With r2SCAN, we obtain for B2 Ga1 Hf2 Rh5 (P4/mbm) a principal EFG component V_zz at the Hf site of 10.2 ×10²¹ V/m², a Hf quadrupolar asymmetry parameter η_Q of 0.75, an absolute value of the nuclear quadrupole coupling constant of hafnium of 835 MHz, a highest nuclear quadrupole resonance frequency of hafnium of 168 MHz, a principal EFG component V_zz at the Ga site of 1.92 ×10²¹ V/m² and a Ga quadrupolar asymmetry parameter η_Q of 0.00.
With r2SCAN, we obtain for ε′-Mg54Ag17 a mean Bader basin volume V_Bader of Mg of 10.0 Å3 and a mean Bader basin volume V_Bader of Ag of 53.3 Å3.
With r2SCAN, we obtain for Cs1 F5 H4 (I4_1/a) a volume per atom of 16 Å³ per atom.
Calculations on Ga1 Pd1 V2 (P4/mmm) with r2SCAN yield a real part of the relative permittivity at 633 nm of 7.7 and an imaginary relative permittivity (2nk) at 633 nm of 20.
With r2SCAN, we obtain for Li5NBr2 (Immm) a principal EFG component V_zz at the N site of -0.74 ×10²¹ V/m², a N quadrupolar asymmetry parameter η_Q of 0.28, an absolute value of the nuclear quadrupole coupling constant of nitrogen of 0.365 MHz, a highest nuclear quadrupole resonance frequency of nitrogen of 0.299 MHz, a principal EFG component V_zz at the Br site of -2.59 ×10²¹ V/m² and a Br quadrupolar asymmetry parameter η_Q of 0.31.
With r2SCAN, we obtain for zinc germanium dinitride (P2_1/c) a mean Bader basin volume V_Bader of Zn of 10.8 Å3, a mean Bader basin volume V_Bader of Ge of 9.1 Å3 and a mean Bader basin volume V_Bader of N of 13.9 Å3.
With r2SCAN, we obtain for Ca1 O6 P2 Rb2 (R-3m) a mean Bader charge on rubidium atoms of 0.87 e, a mean Bader charge on calcium atoms of 1.67 e, a mean Bader charge on phosphorus atoms of 3.03 e and a mean Bader charge on oxygen atoms of -1.58 e.
With HSE06, we obtain for F1 Fe1 O4 P1 (C2/c) a calculated E_g^dir of 0.48 eV.